Within DFT (r2SCAN), EuRu2P2 [I4/mmm] is found to have an electric field gradient (EFG) V_zz at europium nuclei of -8.65 ×10²¹ V/m², a quadrupole asymmetry parameter for europium of 0.00, a magnitude of C_Q(Eu) of 189 MHz, a highest Eu NQR frequency of 56.7 MHz, an electric field gradient (EFG) V_zz at ruthenium nuclei of 4.56 ×10²¹ V/m² and a quadrupole asymmetry parameter for ruthenium of 0.00. Within DFT (r2SCAN), CaCu5-type Ir5Th is found to have an electric field gradient (EFG) V_zz at thorium nuclei of 30.7 ×10²¹ V/m², a quadrupole asymmetry parameter for thorium of 0.00, a magnitude of C_Q(Th) of 2308 MHz and a highest Th NQR frequency of 692 MHz. orthorhombic GaFe14Ti [Cmmm, no. 65] was studied in DFT (r2SCAN), where its electric field gradient (EFG) V_zz at titanium nuclei equals 2.89 ×10²¹ V/m², its quadrupole asymmetry parameter for titanium equals 0.22, its magnitude of C_Q(Ti) equals 17.3 MHz, its highest Ti NQR frequency equals 3.68 MHz, its electric field gradient (EFG) V_zz at gallium nuclei equals 1.72 ×10²¹ V/m² and its quadrupole asymmetry parameter for gallium equals 0.70. Within r²SCAN+U, monoclinic Pu2InNaCl8 [P2/m, no. 10] is found to have an electric field gradient (EFG) V_zz at sodium nuclei of 0.90 ×10²¹ V/m², a quadrupole asymmetry parameter for sodium of 0.27, a magnitude of C_Q(Na) of 2.27 MHz, a highest Na NQR frequency of 1.15 MHz, an electric field gradient (EFG) V_zz at indium nuclei of 3.75 ×10²¹ V/m² and a quadrupole asymmetry parameter for indium of 0.58. Within r²SCAN+rVV10, monoclinic Sn3ULi2Se6 [C2/m, no. 12] is found to have an electric field gradient (EFG) V_zz at lithium nuclei of -0.021 ×10²¹ V/m², a quadrupole asymmetry parameter for lithium of 0.14, a magnitude of C_Q(Li) of 0.021 MHz and a highest Li NQR frequency of 0.010 MHz. Within DFT (r2SCAN), orthorhombic Au2YLa [Amm2, no. 38] is found to have an electric field gradient (EFG) V_zz at lanthanum nuclei of 3.87 ×10²¹ V/m², a quadrupole asymmetry parameter for lanthanum of 0.58, a magnitude of C_Q(La) of 19.3 MHz, a highest La NQR frequency of 3.99 MHz, an electric field gradient (EFG) V_zz at yttrium nuclei of -1.43 ×10²¹ V/m² and a quadrupole asymmetry parameter for yttrium of 0.51. triclinic C16H16NO2Ru [P-1, no. 2] was studied in r²SCAN+rVV10, where its electric field gradient (EFG) V_zz at nitrogen nuclei equals -9.58 ×10²¹ V/m², its quadrupole asymmetry parameter for nitrogen equals 0.29, its magnitude of C_Q(N) equals 4.74 MHz, its highest N NQR frequency equals 3.90 MHz, its electric field gradient (EFG) V_zz at ruthenium nuclei equals 10.9 ×10²¹ V/m² and its quadrupole asymmetry parameter for ruthenium equals 0.76. Within DFT (r2SCAN), NaCa3OsO6 [R-3c] is found to have an electric field gradient (EFG) V_zz at sodium nuclei of -1.43 ×10²¹ V/m², a quadrupole asymmetry parameter for sodium of 0.00, a magnitude of C_Q(Na) of 3.61 MHz, a highest Na NQR frequency of 1.80 MHz, an electric field gradient (EFG) V_zz at calcium nuclei of -2.22 ×10²¹ V/m² and a quadrupole asymmetry parameter for calcium of 0.58. rhombohedral Zn3RuMg2 [R-3m, no. 166] was studied in DFT (r2SCAN), where its electric field gradient (EFG) V_zz at magnesium nuclei equals 1.90 ×10²¹ V/m², its quadrupole asymmetry parameter for magnesium equals 0.00, its magnitude of C_Q(Mg) equals 9.16 MHz, its highest Mg NQR frequency equals 2.75 MHz, its electric field gradient (EFG) V_zz at ruthenium nuclei equals -4.39 ×10²¹ V/m² and its quadrupole asymmetry parameter for ruthenium equals 0.00. Within DFT (r2SCAN), tetragonal Pt2MgY2 [P4/mbm, no. 127] is found to have an electric field gradient (EFG) V_zz at yttrium nuclei of 5.01 ×10²¹ V/m², a quadrupole asymmetry parameter for yttrium of 0.57, an electric field gradient (EFG) V_zz at magnesium nuclei of 1.49 ×10²¹ V/m², a quadrupole asymmetry parameter for magnesium of 0.00, a magnitude of C_Q(Mg) of 7.16 MHz and a highest Mg NQR frequency of 2.15 MHz. orthorhombic CuYO3 [Pnma, no. 62] was studied in DFT (r2SCAN), where its electric field gradient (EFG) V_zz at yttrium nuclei equals 4.72 ×10²¹ V/m², its quadrupole asymmetry parameter for yttrium equals 0.87, its electric field gradient (EFG) V_zz at copper nuclei equals -14.2 ×10²¹ V/m², its quadrupole asymmetry parameter for copper equals 0.06, its magnitude of C_Q(Cu) equals 75.5 MHz and its highest Cu NQR frequency equals 37.8 MHz. Within r²SCAN+rVV10, orthorhombic MgCs2Br3Cl [Immm, no. 71] is found to have an electric field gradient (EFG) V_zz at cesium nuclei of 0.46 ×10²¹ V/m², a quadrupole asymmetry parameter for cesium of 0.41, a magnitude of C_Q(Cs) of 0.038 MHz, a highest Cs NQR frequency of 0.008 MHz, an electric field gradient (EFG) V_zz at magnesium nuclei of -0.47 ×10²¹ V/m² and a quadrupole asymmetry parameter for magnesium of 0.86. monoclinic Ga3Ca2Ge [Cm, no. 8] was studied in DFT (r2SCAN), where its electric field gradient (EFG) V_zz at germanium nuclei equals 5.39 ×10²¹ V/m², its quadrupole asymmetry parameter for germanium equals 0.62, its magnitude of C_Q(Ge) equals 25.5 MHz and its highest Ge NQR frequency equals 4.12 MHz. Within r²SCAN+rVV10, triclinic C10H8Cl3N3OS [P-1, no. 2] is found to have an electric field gradient (EFG) V_zz at oxygen nuclei of -18.9 ×10²¹ V/m², a quadrupole asymmetry parameter for oxygen of 0.86, a magnitude of C_Q(O) of 11.7 MHz, a highest O NQR frequency of 3.17 MHz, an electric field gradient (EFG) V_zz at sulfur nuclei of 20.6 ×10²¹ V/m² and a quadrupole asymmetry parameter for sulfur of 0.26. rhombohedral RbTlSe2O8 [R-3, no. 148] was studied in DFT (r2SCAN), where its electric field gradient (EFG) V_zz at selenium nuclei equals -6.09 ×10²¹ V/m² and its quadrupole asymmetry parameter for selenium equals 0.00. tetragonal In4Zr5Mg [P4/mmm, no. 123] was studied in DFT (r2SCAN), where its electric field gradient (EFG) V_zz at magnesium nuclei equals -1.36 ×10²¹ V/m², its quadrupole asymmetry parameter for magnesium equals 0.00, its magnitude of C_Q(Mg) equals 6.54 MHz and its highest Mg NQR frequency equals 1.96 MHz. orthorhombic NpCuTlSe3 [Cmcm, no. 63] was studied in r²SCAN+rVV10, where its electric field gradient (EFG) V_zz at thallium nuclei equals 3.29 ×10²¹ V/m², its quadrupole asymmetry parameter for thallium equals 0.25, its electric field gradient (EFG) V_zz at copper nuclei equals 0.44 ×10²¹ V/m², its quadrupole asymmetry parameter for copper equals 0.14, its magnitude of C_Q(Cu) equals 2.33 MHz and its highest Cu NQR frequency equals 1.17 MHz. tetragonal CuPdZr2 [P4/mmm, no. 123] was studied in DFT (r2SCAN), where its electric field gradient (EFG) V_zz at zirconium nuclei equals -1.66 ×10²¹ V/m², its quadrupole asymmetry parameter for zirconium equals 0.84, its magnitude of C_Q(Zr) equals 7.06 MHz, its highest Zr NQR frequency equals 1.92 MHz, its electric field gradient (EFG) V_zz at palladium nuclei equals 5.00 ×10²¹ V/m² and its quadrupole asymmetry parameter for palladium equals 0.00. Within DFT (r2SCAN), Ca3Pd2Cu7 [R-3m] is found to have an electric field gradient (EFG) V_zz at palladium nuclei of -4.44 ×10²¹ V/m², a quadrupole asymmetry parameter for palladium of 0.00, a magnitude of C_Q(Pd) of 70.9 MHz and a highest Pd NQR frequency of 21.3 MHz. Within DFT (r2SCAN), spinel Cr2ZnS4 [Fd-3m, no. 227] is found to have an electric field gradient (EFG) V_zz at zinc nuclei of 0.00 ×10²¹ V/m², an electric field gradient (EFG) V_zz at chromium nuclei of -0.85 ×10²¹ V/m², a quadrupole asymmetry parameter for chromium of 0.00, a magnitude of C_Q(Cr) of 3.08 MHz, a highest Cr NQR frequency of 1.54 MHz and an electric field gradient (EFG) V_zz at sulfur nuclei of 3.10 ×10²¹ V/m². orthorhombic RuY4Se2 [Cmcm, no. 63] was studied in r²SCAN+rVV10, where its electric field gradient (EFG) V_zz at ruthenium nuclei equals -11.6 ×10²¹ V/m², its quadrupole asymmetry parameter for ruthenium equals 0.02, its magnitude of C_Q(Ru) equals 129 MHz, its highest Ru NQR frequency equals 38.6 MHz, its electric field gradient (EFG) V_zz at selenium nuclei equals 1.67 ×10²¹ V/m² and its quadrupole asymmetry parameter for selenium equals 0.75. monoclinic Cu2KIBrCl [P2_1/m, no. 11] was studied in r²SCAN+rVV10, where its electric field gradient (EFG) V_zz at potassium nuclei equals 0.69 ×10²¹ V/m², its quadrupole asymmetry parameter for potassium equals 0.29, its magnitude of C_Q(K) equals 1.01 MHz, its highest K NQR frequency equals 0.511 MHz, its electric field gradient (EFG) V_zz at copper nuclei equals 2.25 ×10²¹ V/m² and its quadrupole asymmetry parameter for copper equals 0.47. Within DFT (r2SCAN), Ba3In2Sn9 [Immm] is found to have an electric field gradient (EFG) V_zz at indium nuclei of 7.11 ×10²¹ V/m², a quadrupole asymmetry parameter for indium of 0.18, a magnitude of C_Q(In) of 133 MHz and a highest In NQR frequency of 22.1 MHz. Within DFT (r2SCAN), orthorhombic Al3Ag4Ca2 [Cmce, no. 64] is found to have an electric field gradient (EFG) V_zz at calcium nuclei of 0.90 ×10²¹ V/m², a quadrupole asymmetry parameter for calcium of 0.07, a magnitude of C_Q(Ca) of 0.891 MHz and a highest Ca NQR frequency of 0.191 MHz.